r2SCAN+rVV10 run on bare rutile SnO2(110), reaction Sn* + 2 BCl3(g) → [2 B in Sn's place, with 2 Cl adsorbed]* + SnCl4(g) at a top Sn atom (originally bonded to 5 O), 1.29 nm² cell (remark: not checked against measurements; sensitive to the slab's thickness) finished: reaction energy of the conversion = -4.03 eV
GGA-PBEsol run on Pb-substituted polar orthorhombic Hf₀.₅Zr₀.₅O₂ with Pb on 3.12% of cation sites and 1.56% of the O sites vacant to compensate it, unstressed, one Zr₁₆Hf₁₅PbO₆₃ special quasi-random structure, single-domain, long axis labelled 1, positive 3 along the polarization relative to the fluorite parent phase (remark: not checked against measurements) finished: elastic modulus C44 = 83 GPa, elastic modulus C55 = 82 GPa, elastic modulus C66 = 114 GPa
GGA-PBEsol run on rock-salt GaN with 12.5% Zr substitution and 4.17% compensating cation vacancies (both per cation site), zero stress, one Ga₄₀Zr₆N₄₈ special quasirandom structure (SQS) (remark: the same calculation in HSE06 missed its lab check) finished: calculated bandgap energy (counting any defect levels) = 1.61 eV
HSE06//r2SCAN+rVV10 run on initially clean α-Al₂O₃(0001) surface with 2.9 O atoms per nm² each replaced by 2 F, reaction O(surface) + 2 HF(g) → 2 F(surface) + H2O(g), surface unit cell of 1.37 nm² (remark: not checked against measurements) finished: average ΔE of reaction over the coverage range from zero to the present coverage = -2.72 eV, mean energy of reaction for raising the coverage from 0.7 per nm² to this value = -2.81 eV
rev-vdW-DF2 run on BH₂ adsorbed on the Ru(0001) surface with 2.5 preadsorbed acetylacetonate ligands per nm², 1.59 nm² cell, acac: acetylacetonate (remark: this method missed its lab check on clean surfaces; the clean surface's cell may differ in width) finished: shift in adsorption energy vs. the clean surface (positive if weaker) = 0.35 eV
r2SCAN+rVV10 run on a free-standing (001) film of 6 cation layers cut from polar orthorhombic (Pca21) HfO2, polar axis c, in-plane lattice relaxed, with areas as cut, with 1 × (OH⁻ added on the positive face and H⁺ added on the negative face) per 26 Å² cell (remark: not checked against measurements) finished: average bond length of 2-fold coordinated O at the positive polar surface = 1.99 Å, average Bader charge on O atoms bonded to 2 cations at the positively polarized surface = -1.29 e, average bond length of 4-fold coordinated O at the positive polar surface = 2.20 Å, average Bader charge on O atoms bonded to 4 cations at the positively polarized surface = -1.36 e, mean length of the bonds from OH to its 2 coordinating metal ions at the positive polar termination = 2.22 Å, average net Bader charge of 2-fold cation-coordinated OH at the positive polar surface = -0.70 e
PBEsol + Boltzmann transport with a constant relaxation time run on PdTe₂ (palladium ditelluride) (P3̄m1), geometry optimized at the r²SCAN level (remark: the same calculation in r2SCAN missed its lab check on Hall coefficients for a constant mean free path; without dispersion, so weakly bound layers or chains may lie too far apart) finished: ordinary R_H at 295 K (H ∥ a, low-field limit, negative if electron-like) = -2.43 ×10⁻¹⁰ m³/C, ordinary Hall resistivity per unit field ρ_H/B at 295 K for weak B along c (negative for electron-like conduction) = -2.98 ×10⁻¹⁰ m³/C, 295 K ordinary Hall coeff. (low field, avg. over directions, − for electrons, + for holes) = -2.61 ×10⁻¹⁰ m³/C
ωB97M-V//ωB97X-D3(BJ) run on the gas-phase dissociation CF2Br⁻ → CF2 + Br⁻ (remark: not checked against measurements) finished: 0 K dissociation energy = 0.37 eV
r2SCAN meta-GGA run on TaN(001)/a-HfO₂/TaN(001) MIM structure with 4.8 added oxygen atoms per nm², O atom (bonded to 2 Ta at 2.16 to 2.23 Å and 2 Hf at 2.22 to 2.31 Å; 1.8 Å from the defect's centre; 1.9 Å into the amorphous HfO2 from the electrode's outer plane) at an O vacancy (2.0 Å into the amorphous HfO2 from the electrode's outer plane) in a stack (remark: one small model of the interface; the stack has a lower, rebuilt form; includes a wider rearrangement of the stack; atoms move off their sites; a lower structure may be missing) finished: ground-state atoms-in-molecules (AIM) charge on O = -1.33 e, screening charge (electrons gained) on the core-hole atom in bands within roughly 1 eV of E_F = -0.01
rev-vdW-DF2 run on the reaction TiNI2* + H* → TiNI* + HI* on N/Ti-terminated TiN(100) (remark: this method puts whole depositions too far uphill) finished: reaction energy for separately adsorbed reactants and products = 2.26 eV
r2SCAN+rVV10 run on (0001) face of beta-Si₃N₄ carrying 6.0 NH₂ and 6.0 NH groups per square nanometer, etch step (*N)2(*NH)Si(CF3) + HF(g) → (*N)2SiF(CF3) + *NH2 (HF breaking the Si-N back bond (to *NH)), 1.50 nm² supercell (remark: not checked against measurements) finished: adsorption energy of the pre-reaction complex (negative if exothermic) = -0.74 eV, E(product) − E(separated reactants) = 1.20 eV
RPBE//r2SCAN+rVV10 run on Si(111) with one F on each top Si atom, etch step (*Si)2SiF2 → the surface without it + SiF2(g) (SiF2 leaving; once the site has reacted with 1 F2), surface unit cell of 1.15 nm² (remark: r2SCAN+rVV10 missed its lab check on barriers; a lower path may exist; an adsorbed atom starts beneath the surface; other bonds change too) finished: E_TS − E_products(ads) = 0.18 eV, highest overall barrier between any state and a later state, with the desorption step counted = 1.79 eV
binary-encounter-Bethe (BEB) theory on Hartree-Fock orbitals with an ωB97M-V threshold run on gaseous CoH(CO)3, name: tricarbonylhydridocobalt (remark: not checked against measurements; its ionization threshold is unsure; Hartree-Fock's electronic state may differ from DFT's) finished: total electron impact ionisation cross-section at 8 eV = 0.0781 Å², total electron impact ionisation cross-section at 10 eV = 0.404 Å², total electron impact ionisation cross-section at 12 eV = 0.733 Å², total electron impact ionisation cross-section at 15 eV = 1.39 Å², total electron impact ionisation cross-section at 20 eV = 2.77 Å², total electron impact ionisation cross-section at 30 eV = 6.11 Å²
r2SCAN+rVV10 run on one In atom on a perfect GaS monolayer without a substrate, transition-state structure for through-plane migration across the sheet finished: d_⊥ from the sheet mid-plane = 0.00 Å, net Bader charge of In = 0.46 e, Hirshfeld spin population of In, N↑ − N↓ = 0.25 μ_B, total spin moment M_tot = 1 μ_B, closest In–S distance = 2.57 Å, closest In–Ga distance = 2.65 Å
detailed balance with unit sticking on optB88-vdW//rev-vdW-DF2 run on cyclic CH₂CH₂CH₂CHCH adsorbed on Si-terminated TaSi₂(101̄2) (remark: the same calculation in rev-vdW-DF2 missed its lab check on binding energies) finished: log10 of the desorption rate constant in s⁻¹ at 200 °C = 7.7, log10 of the desorption rate constant in s⁻¹ at 300 °C = 9.4, log10 of the desorption rate constant in s⁻¹ at 400 °C = 10.7
HSE06 on r2SCAN+rVV10 geometries run on Mg/V co-doped zinc-blende AlN (33.3% Mg and 16.7% V, as fractions of cation sites), zero stress, one Al₂₄Mg₁₆V₈N₄₈ special quasirandom structure (SQS) (remark: not checked against measurements) finished: E_VBM − E_VBM(wurtzite), aligned at the anions = 0.35 eV, conduction band minimum relative to that of the wurtzite phase, anion-aligned = -0.33 eV